Computed values

mercury(II) chloride (No. 225) was studied in HSE06+D3 (remark: doubtful: two programs disagree under rev-vdW-DF2), where its relative energy E_rel (reference: Pnma structure) equals 280.8 meV per atom.